Computed values

| compound | case | functional | remark | result |
|---|---|---|---|---|
| aqueous cleavage of the Si-O bond of Si(C(CH3)3)(OH)2-OSiH3 (a cluster model of a low-k film or a silane's monolayer) by acid hydrolysis with H3O⁺ | 3 added explicit waters, c(etchant) = 1 mol/L, along the associative path | r2SCAN-D4/SMD//B3LYP-D4 | this method missed its lab check; the change with temperature is unreliable; probably too high, as the hydronium must stay beside the bond | log₁₀(k_TST/s⁻¹) per bond (80 °C, [etchant] = 1 M) -3.9; log₁₀(k_TST/s⁻¹) per bond (160 °C, [etchant] = 1 M) -2.8 |
| Si-Si bond oxidation by H₂O₂ with F⁻ ions in aqueous solution, SiH₂F-SiH₃ cluster model of silicon | 3 additional explicit water molecules, 1 M preassociated etchant, stepwise oxidation | DLPNO-CCSD(T)/CBS//B3LYP-D4 plus ωB97M-V/SMD solvation | this method missed its lab check; the change with temperature is unreliable | log10 k (Eyring, per bond, k in s⁻¹, 80 °C, 1 M preassociated etchant) 5.0 |
| hydrolysis of the Si–Ge bond in the SiGe cluster model SiH₂(GeH₃)-GeH₃ by H2O in aqueous solution | 1 further explicit water, in pure water, direct path with no adduct | ωB97M-V/C-PCM//B3LYP-D4 | this method missed its lab check; the change with temperature is unreliable; ωB97M-V's barriers for Ge and SiGe are far above those from measured etch rates | log10 of the Eyring rate constant per bond (s⁻¹) in pure water at 80 °C -9.4; log10 of the Eyring rate constant per bond (s⁻¹) in pure water at 160 °C -6.5 |
| the aqueous cleavage of the Si-O bond of Si(C(CH3)3)(CH3)2-OSiH3 (a cluster model of a silylated oxide or low-k film) by water | 3 further explicit waters, in pure water, direct path with no adduct | PBE0-D3(BJ)/SMD//B3LYP-D4 | this method missed its lab check; the change with temperature is unreliable | log10 of the Eyring rate constant per bond (s⁻¹) in pure water at 80 °C -12.1; log10 of the Eyring rate constant per bond (s⁻¹) in pure water at 160 °C -9.1 |